DFT results

With PET-OMAD-S (machine-learned potential), we obtain for Cu2AlBSe4 in I-4 a bulk elastic modulus of 81 GPa.

With PET-OMat-S (machine-learned potential), we obtain for tetragonal CuPtTi4 in P4/mmm, tetragonal a bulk elastic modulus of 134 GPa.

With PET-OMAD-S (machine-learned potential), we obtain for cubic AgCu4Nb in F-43m, cubic a bulk elastic modulus of 157 GPa.

With rVV10, we obtain for trigonal HfMo3Se2Te6 in P3m1, trigonal a bulk elastic modulus of 38 GPa.

Calculations on tetragonal Ag2CdGeTe4 in I-42m, tetragonal with DFT-LDA yield a bulk elastic modulus of 52 GPa.

With r2SCAN meta-GGA, we obtain for rhombohedral Co3NiSi4 in R3, rhombohedral a bulk elastic modulus of 239 GPa.

With DFT (PBEsol), we obtain for tetragonal Au8FeMnSc2 in I4/mmm, tetragonal a bulk elastic modulus of 147 GPa.

Calculations on cubic AlGaN2Y6 in Fm-3m, cubic with PET-OMat-S (machine-learned potential) yield a bulk elastic modulus of 86 GPa.

Calculations on trigonal Cd3Mg3Se2Te4 in P3m1, trigonal with DFT (PBEsol) yield a bulk elastic modulus of 41 GPa.

With HSE06 hybrid DFT, we obtain for SrCa2Zn in P4/mmm a bulk elastic modulus of 19 GPa.

With DFT (PBEsol), we obtain for rhombohedral Ge3Pb in R-3m, rhombohedral a bulk elastic modulus of 51 GPa.

Calculations on orthorhombic Co2CuY2 in Immm, orthorhombic with PET-OMat-S (machine-learned potential) yield a bulk elastic modulus of 92 GPa.

With DFT (PBEsol), we obtain for orthorhombic IrSrZn in Imma, orthorhombic a bulk elastic modulus of 98 GPa.

With SevenNet-l3i5 (machine-learned potential), we obtain for Zn5S4Te in I-4 a bulk elastic modulus of 63 GPa.

Calculations on tetragonal As2BaLu2 in I4/mmm, tetragonal with DFT (PBEsol) yield a bulk elastic modulus of 39 GPa.

Calculations on orthorhombic B2CoRe in Amm2, orthorhombic with HSE06 hybrid DFT yield a bulk elastic modulus of 356 GPa.

With DFT (PBEsol), we obtain for CdZn2Se2Te in Cmc21 a bulk elastic modulus of 55 GPa.

Calculations on monoclinic CuNa5O4 in C2/m, monoclinic with DFT (PBEsol) yield a bulk elastic modulus of 56 GPa.

With Stillinger-Weber (force field), we obtain for Hg4S2SeTe in I-42m a bulk elastic modulus of 56 GPa.

With DFT (PBEsol), we obtain for monoclinic AgInMgSe3 in Cm, monoclinic a bulk elastic modulus of 51 GPa.

With DFT (PBEsol), we obtain for orthorhombic BaCaCu4N2Si4 in Cmmm, orthorhombic a bulk elastic modulus of 110 GPa.

With PET-OMat-S+D3(BJ) (machine-learned potential), we obtain for triclinic GaGeKS3Se in P1, triclinic a bulk elastic modulus of 22 GPa.

Calculations on cubic Ba2GaO6Ru in Fm-3m, cubic with DFT (PBEsol) (remark: not the ground state) yield a bulk elastic modulus of 166 GPa.

Calculations on Ca2SeF2 in I4/mmm with DFT (PBEsol) yield a bulk elastic modulus of 65 GPa.

With DFT (PBEsol), we obtain for orthorhombic Au8HfW in Cmmm, orthorhombic a bulk elastic modulus of 181 GPa.

Calculations on tetragonal AlPtSi in P4/nmm, tetragonal with SevenNet-0 (machine-learned potential) yield a bulk elastic modulus of 150 GPa.

Calculations on ZrAuCu in P-6m2 with EAM (force field) yield a bulk elastic modulus of 120 GPa.

With SevenNet-0 (machine-learned potential), we obtain for cubic Ru4V3Zr in Im-3m, cubic a bulk elastic modulus of 208 GPa.

Calculations on monoclinic SSe3Sr6Te2 in C2/m, monoclinic with PET-OMAD-S (machine-learned potential) yield a bulk elastic modulus of 45 GPa.

With HSE06 hybrid DFT, we obtain for TaNbRu4Pt2 in I4/mmm a bulk elastic modulus of 311 GPa.

With PET-OMat-S (machine-learned potential), we obtain for orthorhombic In2LaMg2YZn4 in C222, orthorhombic a bulk elastic modulus of 57 GPa.

Calculations on orthorhombic AgMg2Pt in Cmmm, orthorhombic with HSE06 hybrid DFT yield a bulk elastic modulus of 95 GPa.